[r2SCAN meta-GGA] PdAgSn4 (P4/mmm): phonon resistivity ρph perpendicular to c at room temperature = 19.36 μΩ cm, c-axis ρe-ph at room temperature = 15.89 μΩ cm, dimensionless electron–phonon coupling λel-ph = 0.633, mean free path of electrons at room temperature = 7.151 nm
[DFT (PBEsol)] Ga3SrSi (No. 107), keeping the SrAl3Si lattice: phonon resistivity ρph perpendicular to c at room temperature = 17.37 μΩ cm, c-axis ρe-ph at room temperature = 63.48 μΩ cm, dimensionless electron–phonon coupling λel-ph = 0.517, mean free path of electrons at room temperature = 7.927 nm
[r2SCAN meta-GGA] D019 YMg3 (P63/mmc): phonon resistivity ρph perpendicular to c at room temperature = 30.31 μΩ cm, c-axis ρe-ph at room temperature = 33.07 μΩ cm, dimensionless electron–phonon coupling λel-ph = 0.362, mean free path of electrons at room temperature = 5.728 nm
[r2SCAN meta-GGA] Cu3NiSc4 (No. 123): phonon resistivity ρph perpendicular to c at room temperature = 20.70 μΩ cm, c-axis ρe-ph at room temperature = 23.27 μΩ cm, dimensionless electron–phonon coupling λel-ph = 0.445, mean free path of electrons at room temperature = 4.407 nm
[r2SCAN meta-GGA] AlSr (No. 166) (remark: doubtful): phonon resistivity ρph perpendicular to c at room temperature = 23.04 μΩ cm, c-axis ρe-ph at room temperature = 67.58 μΩ cm, dimensionless electron–phonon coupling λel-ph = 0.108, mean free path of electrons at room temperature = 18.12 nm
[r2SCAN meta-GGA] Mo4HfTa (No. 164), keeping the TaNbMo4 lattice: phonon resistivity ρph perpendicular to c at room temperature = 9.450 μΩ cm, c-axis ρe-ph at room temperature = 9.273 μΩ cm, dimensionless electron–phonon coupling λel-ph = 0.415, mean free path of electrons at room temperature = 8.934 nm
[DFT (PBEsol)] Mo3V3Si2 (No. 155): phonon resistivity ρph perpendicular to c at room temperature = 38.60 μΩ cm, c-axis ρe-ph at room temperature = 34.60 μΩ cm, dimensionless electron–phonon coupling λel-ph = 0.345, mean free path of electrons at room temperature = 5.292 nm
[r2SCAN meta-GGA] IrRuYSi2 (No. 119): phonon resistivity ρph perpendicular to c at room temperature = 15.03 μΩ cm, c-axis ρe-ph at room temperature = 7.095 μΩ cm, dimensionless electron–phonon coupling λel-ph = 0.234, mean free path of electrons at room temperature = 13.42 nm
[r2SCAN meta-GGA] WV2Si2 (No. 127): phonon resistivity ρph perpendicular to c at room temperature = 52.39 μΩ cm, c-axis ρe-ph at room temperature = 88.24 μΩ cm, dimensionless electron–phonon coupling λel-ph = 0.834, mean free path of electrons at room temperature = 2.252 nm
[r2SCAN meta-GGA] CuRhYSi2 (No. 119): phonon resistivity ρph perpendicular to c at room temperature = 31.05 μΩ cm, c-axis ρe-ph at room temperature = 15.54 μΩ cm, dimensionless electron–phonon coupling λel-ph = 0.462, mean free path of electrons at room temperature = 5.438 nm
[DFT (PBEsol)] Ru3Ir (No. 194): phonon resistivity ρph perpendicular to c at room temperature = 7.490 μΩ cm, c-axis ρe-ph at room temperature = 5.922 μΩ cm, dimensionless electron–phonon coupling λel-ph = 0.401, mean free path of electrons at room temperature = 8.237 nm
[r2SCAN meta-GGA] PdYAs (No. 187): phonon resistivity ρph perpendicular to c at room temperature = 45.02 μΩ cm, c-axis ρe-ph at room temperature = 32.14 μΩ cm, dimensionless electron–phonon coupling λel-ph = 0.396, mean free path of electrons at room temperature = 6.216 nm
[DFT (PBEsol)] Au3Ni (No. 123): phonon resistivity ρph perpendicular to c at room temperature = 3.209 μΩ cm, c-axis ρe-ph at room temperature = 3.150 μΩ cm, dimensionless electron–phonon coupling λel-ph = 0.101, mean free path of electrons at room temperature = 32.41 nm
[r2SCAN meta-GGA] SnSc2O (No. 166): phonon resistivity ρph perpendicular to c at room temperature = 22.58 μΩ cm, c-axis ρe-ph at room temperature = 98.13 μΩ cm, dimensionless electron–phonon coupling λel-ph = 0.765, mean free path of electrons at room temperature = 4.980 nm
[r2SCAN meta-GGA] ordered MoGe0.5Si1.5 (No. 123): phonon resistivity ρph perpendicular to c at room temperature = 20.55 μΩ cm, c-axis ρe-ph at room temperature = 14.13 μΩ cm, dimensionless electron–phonon coupling λel-ph = 0.088, mean free path of electrons at room temperature = 35.72 nm
[DFT (PBEsol)] ordered Mo0.25W0.75 (No. 123): phonon resistivity ρph perpendicular to c at room temperature = 5.812 μΩ cm, c-axis ρe-ph at room temperature = 6.035 μΩ cm, dimensionless electron–phonon coupling λel-ph = 0.310, mean free path of electrons at room temperature = 15.22 nm